* Ga5PAs3Sb [R3m], +1.5% uniaxial strain along [11-20]: r2SCAN (remark: doubtful: the gap is so narrow that the bands may be crossed or inverted) theoretical lowest direct band-gap energy E_dir 0.035 eV
* Co4Ca4BCSi2 [No. 12]: PBEsol B_0 94 GPa